Simulation summary

* tetragonal Rh2Co3 (I4/mmm, No. 139), at 6 GPa: OFR2 density of states within about 0.2 eV of the Fermi level 1.258 states/eV per atom, spin polarisation near the Fermi level -24.72 %, largest spin moment on one atom 1.718 μB
* rhombohedral BaSn (R-3m, No. 166): TPSS (remark: doubtful) density of states within about 0.2 eV of the Fermi level 0.792 states/eV per atom, mean Fermi velocity 5.654 10⁵ m/s
* 1T-TaS2 (P-3m1), -2% uniaxial strain along [11-20]: rev-vdW-DF2 density of states within about 0.2 eV of the Fermi level 0.468 states/eV per atom, mean Fermi velocity 5.576 10⁵ m/s, energy relative to the unstrained cell 4.140 meV/atom, uniaxial stress, positive in tension -3.487 GPa
* orthorhombic TiNb5NiPt (Pmm2, No. 25), +1.5% biaxial strain in the (100) plane: r2SCAN+SOC density of states within about 0.2 eV of the Fermi level 0.788 states/eV per atom